## Au2CuLa2 [C2/m]
DFT (r2SCAN) results
maximum ρλ over the transport axes: 22.4 ×10⁻¹⁶ Ω m²

## Ce3Ni2Si8 [Cmmm]
DFT (r2SCAN) results
maximum ρλ over the transport axes: 45.4 ×10⁻¹⁶ Ω m²

## Al3Ge2La3Pd [P-62m]
DFT (r2SCAN) results
maximum ρλ over the transport axes: 29.9 ×10⁻¹⁶ Ω m²

## Al3Si2Sr3 [Cmcm]
DFT (r2SCAN) results
maximum ρλ over the transport axes: 99.7 ×10⁻¹⁶ Ω m²